Q: What does GGA-PBEsol give for K₂ZnCoH₆ (P3̄m1, No. 164)?
A: The total magnetic moment per atom is 0.0 Bohr magnetons per atom.

Q: What does r²SCAN+rVV10 give for Fe₂Pt₃Pd₇ (C2/m, No. 12) (on the lattice of Fe2Pt3Ni7)?
A: The total magnetic moment per atom is 0.8 Bohr magnetons per atom.

Q: What does WC give for MnFe8Ni3 (Pmmm)?
A: The total magnetic moment per atom is 2.0 Bohr magnetons per atom.

Task: estimate the HSE result for Ni4Pd3 (I4/mmm) (on the lattice of Ni4Ag3).
Answer: total magnetic moment per atom 0.7 Bohr magnetons per atom